[HSE06 hybrid DFT] β-Si3N4 in P63/m, P atom occupying a Si lattice site (PSi), charge 0, spin 1/2, about C1 symmetry, nucleus: N with 1 P at 1.69 Å and 2 Si at 1.74 to 1.75 Å, 1.69 Å from the atom with the most spin (remark: this charge is never the stable one): principal ¹⁴N hyperfine value (smallest in size) = 20.6 MHz, principal ¹⁴N hyperfine value (middle in size) = 20.7 MHz, principal ¹⁴N hyperfine value (largest in size) = 28.9 MHz, core-polarization part of the isotropic ¹⁴N hyperfine coupling = -1.96 MHz